Computed values

cubic GdAgCs2Cl6 in Fm-3m, no. 225 by DFT-HSE06 -> calculated band-gap energy 5.25 eV
orthorhombic CoFeP2 in Pmn21, no. 31 by DFT-r2SCAN -> elastic tensor component C44 154 GPa, elastic tensor component C55 152 GPa, elastic tensor component C66 136 GPa
hexagonal NiCo5 in P-62m, no. 189 by DFT-r2SCAN -> fractional change in magnetic moment per fractional change in volume 0.55, hydrostatic bulk modulus 227 GPa
trigonal GaMnCs2H6 in P-3m1, no. 164 by DFT-r2SCAN -> calculated band-gap energy 1.67 eV
ZnHf(SO4)3 in R3c by DFT-r2SCAN -> me* 3.80 m0
ScV2Fe9 in R-3m by DFT-r2SCAN -> EFG Vzz (Sc) 3.18 ×10²¹ V/m², quadrupole asymmetry parameter for scandium 0.00, Sc quadrupolar coupling constant CQ (absolute value) 16.9 MHz, max. NQR freq. (Sc) 3.62 MHz, EFG Vzz (V) 0.78 ×10²¹ V/m², quadrupole asymmetry parameter for vanadium 0.00
orthorhombic Mo2TlO2Cl7 in Pmmn, no. 59 by r2SCAN+U+rVV10 shifted to the HSE06 gap -> calculated offset of the absorption onset above the band gap 0.33 eV, E_onset (direct absorption, α = 10/μm) 3.63 eV, direct absorption coefficient at 589 nm 0.00 per μm, ideal solar cell efficiency η (thickness L = 0.5 μm, direct absorption) 6.4 %
rhombohedral VFe3Li2O8 in R-3m, no. 166 by r2SCAN+U -> hull distance 107 meV/atom, crystallographic density Dx 4.11 g cm⁻³